hexagonal zirconium (P63/mmc), Na diffusion via vacancies, on the Zr sublattice, in a pair with one Zr vacancy
functional: r2SCAN
μ(Na) in the lowest-energy state: 0 Bohr magnetons
relaxation volume in the lowest-energy state: -7.7 Å^3
d_min(Na-Zr) in the lowest-energy configuration: 3.15 angstrom